We ran DD-r2SCAN on Al substituting for Hf in monoclinic hafnia (in its lowest form at each charge) (remark: not checked against measurements) and found that its V_rel (q = -1, EF = VBM) is -3.2 Å3, its relaxation volume in charge state -1 with the Fermi level at the conduction band minimum is -4.5 Å3, its change in formation energy per unit tensile biaxial strain in the (001) plane for charge state -1 with the Fermi level at the valence band maximum is 158 meV/% and its ∂E_form/∂ε for [100] uniaxial loading with free lateral relaxation, tensile strain positive, charge -1, Fermi energy at the VBM is -14 meV/%.